DFT-r2SCAN run on Nb-Au-Ag compound NbAu2Ag in #123, (110)-oriented surface, slab thickness = 6.1 Å finished: surface energy γ = 1.46 J/m2
r2SCAN+D3(BJ)+SOC run on magnesium zinc selenide (MgZnSe2) in #26, (010)-oriented surface, slab thickness = 7.1 Å (remark: doubtful: it includes the strain energy of another functional's geometry) finished: surface energy γ = 0.59 J/m2
MACE-MPA-0 (machine-learned potential) run on Mg-Pt-Sn compound Mg2PtSn in #123, (110)-oriented surface, slab thickness = 4.4 Å finished: surface energy γ = 0.79 J/m2
OFR2 run on Ti-Fe-Ni compound Ti4FeNi in #123, (101)-oriented surface, slab thickness = 11.3 Å (remark: doubtful: it includes the strain energy of another functional's geometry) finished: surface energy γ = 2.45 J/m2
DFT-r2SCAN run on copper phosphide (Cu2P) in #225, (111)-oriented surface, slab thickness = 12.5 Å finished: surface energy γ = 0.76 J/m2
DFT-HSE06 run on hafnium germanide (HfGe) in #225, (001)-oriented surface, slab thickness = 21.5 Å (remark: doubtful: it includes the strain energy of another functional's geometry) finished: surface energy γ = 0.99 J/m2
DFT-HSE06 run on Co-Ni-Cu compound CoNiCu2 in #160, (11-20)-oriented surface, slab thickness = 6.2 Å (remark: doubtful: it includes the strain energy of another functional's geometry) finished: surface energy γ = 1.50 J/m2
optB86b-vdW run on calcium magnesium tungsten nitride (Ca2MgWN4) in #31, (110)-oriented surface, slab thickness = 9.5 Å (remark: doubtful: it includes the strain energy of another functional's geometry) finished: surface energy γ = 0.96 J/m2
MS0 run on Ir-Pt compound Ir5Pt in #65, (100)-oriented surface, slab thickness = 7.7 Å (remark: doubtful: it includes the strain energy of another functional's geometry) finished: surface energy γ = 3.23 J/m2
DFT-HSE06 run on Mg3Au4Zn in P4/mmm, (110) surface, 11.5 Å film (remark: doubtful: it includes the strain energy of another functional's geometry) finished: surface energy γ = 0.89 J/m2
DFT-r2SCAN run on Ti-Pd-Ag compound Ti2Pd3Ag in #123, (110)-oriented surface, slab thickness = 8.0 Å (remark: doubtful: it includes the strain energy of another functional's geometry) finished: surface energy γ = 1.68 J/m2
DFT-HSE06 run on Sn2Pb3SeTe4 (110) surface in #139, slab thickness = 12.6 Å finished: surface energy γ = 0.12 J/m2
DFT-PBEsol run on Mg3Ga in P-6m2, (11-20) surface, 6.4 Å film finished: surface energy γ = 0.75 J/m2
DFT-r2SCAN run on Sc4GaC2Bi (11-20) surface in #187, slab thickness = 5.0 Å finished: surface energy γ = 1.50 J/m2
MACE-MPA-0 (machine-learned potential) run on Ru-Ni-Cu compound RuNi2Cu in #123, (110)-oriented surface, slab thickness = 3.6 Å finished: surface energy γ = 2.04 J/m2
DFT (LDA) run on Y3Cu2 in Cmmm, (100) surface, 4.4 Å film (remark: doubtful: it includes the strain energy of another functional's geometry) finished: surface energy γ = 1.23 J/m2
MS0 run on Ta-Ru-Pt compound Ta2RuPt in #139, (100)-oriented surface, slab thickness = 8.1 Å (remark: doubtful: it includes the strain energy of another functional's geometry) finished: surface energy γ = 3.12 J/m2
r2SCAN+rVV10+SOC run on hafnium cobalt silicide (HfCoSi) in #62, (001)-oriented surface, slab thickness = 3.5 Å (remark: doubtful: it includes the strain energy of another functional's geometry) finished: surface energy γ = 2.83 J/m2
DFT-PBEsol run on Ag-Cu compound AgCu5 in #38, (110)-oriented surface, slab thickness = 5.5 Å finished: surface energy γ = 1.66 J/m2
DFT (LDA) run on Zn2HgS2Se (11-20) surface in #160, slab thickness = 5.9 Å (remark: doubtful: it includes the strain energy of another functional's geometry) finished: surface energy γ = 0.48 J/m2
DFT-r2SCAN run on Ru-Rh compound RuRh2 in #139, (001)-oriented surface, slab thickness = 5.7 Å finished: surface energy γ = 2.46 J/m2
DFT (LDA) run on Ag-Cu compound Ag4Cu3 in #107, (100)-oriented surface, slab thickness = 7.1 Å (remark: doubtful: it includes the strain energy of another functional's geometry) finished: surface energy γ = 1.82 J/m2
PET-MAD-S 1.6 (machine-learned potential) run on cesium potassium zinc arsenide (CsKZn2As2) in #164, (11-20)-oriented surface, slab thickness = 6.3 Å finished: surface energy γ = 0.45 J/m2
HSE12 run on Sc-Hf-Ru compound Sc2HfRu3 in #123, (101)-oriented surface, slab thickness = 6.0 Å (remark: doubtful: it includes the strain energy of another functional's geometry) finished: surface energy γ = 2.53 J/m2
PET-OMat-S (machine-learned potential) run on Fe2P in Pnma, (100) surface, 11.0 Å film finished: surface energy γ = 2.09 J/m2
PET-MAD-S 1.6 (machine-learned potential) run on barium thorium silver selenide (Ba2ThAg2Se5) in #12, (100)-oriented surface, slab thickness = 6.3 Å finished: surface energy γ = 0.58 J/m2
DFT-r2SCAN run on Y4Ge2N (001) surface in #139, slab thickness = 7.5 Å finished: surface energy γ = 0.93 J/m2
DFT-HSE06 run on Mo-Pt-Ag compound MoPt2Ag in #123, (110)-oriented surface, slab thickness = 7.9 Å (remark: doubtful: it includes the strain energy of another functional's geometry) finished: surface energy γ = 2.11 J/m2
SevenNet-0 (machine-learned potential) run on HfNi3Ge2 in P63/mmc, (10-10) surface, 7.0 Å film finished: surface energy γ = 1.27 J/m2
DFT-r2SCAN run on Mo-Pt compound MoPt2 in #71, (001)-oriented surface, slab thickness = 16.5 Å finished: surface energy γ = 2.46 J/m2
DFT-r2SCAN run on Y-Pd-Au-Ag compound YPdAuAg in #119, (100)-oriented surface, slab thickness = 4.2 Å finished: surface energy γ = 1.12 J/m2
r2SCAN+rVV10+SOC run on zinc arsenide (ZnAs2) in #14, (001)-oriented surface, slab thickness = 11.7 Å (remark: doubtful: it includes the strain energy of another functional's geometry) finished: surface energy γ = 0.77 J/m2